At the r2SCAN+D3(BJ) level, C₁₈H₁₀Cl₂Sb₂O₄ (P2₁/c) shows an avg. 1NN shell distance (Sb site) of 2.130 Å.

At the r2SCAN level, B₄GaP₂Sb₃ (R3m) (remark: doubtful: the result may have an error that comes from the set-up or the analysis) shows an avg. 1NN shell distance (Sb site) of 2.356 Å.